compound & space group & functional & remark & result \\
\hline
Al3 Er2 Si2 & C2/m & r2SCAN meta-GGA & - & ρ 6.05 g/cm³; energy above the lowest-energy combination of other phases -5 meV per atom; total density of states (TDOS) at E$_F$ 0.27 per eV per atom \\
BaSi3 & P63/mmc & r2SCAN meta-GGA & - & magnetic moment 0.0 μB/atom \\
Cs1 O7 P2 V1 & P2$_1$/c & r2SCAN+U & the magnetic order is undecided & site magnetic moment (max.) 1.55 μB; net magnetization 0.15 T; min(E$_{non}$-FM) − E$_{FM}$ 1 meV per magnetic atom \\
Cs2PdBr2Cl3 & P4/mmm & HSEsol & - & calculated smallest valence-to-conduction band separation at the same k-point 1.69 eV; ρ 3.88 g/cm³; energy above the lowest-energy combination of other phases 7 meV per atom \\
ilmenite MgSnO$_3$ & - & HSE06 hybrid DFT & - & calculated smallest valence-to-conduction band separation at the same k-point 4.83 eV; ρ 5.64 g/cm³ \\
B1 Na1 Se2 & I$\bar{4}$ & r2SCAN+rVV10 & - & calculated smallest valence-to-conduction band separation at the same k-point 2.17 eV \\
LiScP2Se6 & P-31c & HSEsol & - & V/N 24 Å^3/atom \\
Cl8 F3 Mn2 Na7 & R$\bar{3}$m & r2SCAN+U & - & energy above the lowest-energy combination of other phases 57 meV per atom \\